Simulation summary

Task: estimate the MS1 result for neutral antisite Ag on the Y sublattice in YAg5 in F-43m (24-atom cell).
Answer: DOS within ~0.4 eV of EF 0.435 states/eV per atom

Q: What does r2SCAN-L give for a (100)-oriented ScRu2P2 surface in I4/mmm (7.9 Å film)?
A: The DOS within ~0.2 eV of EF is 0.525 states/eV per atom.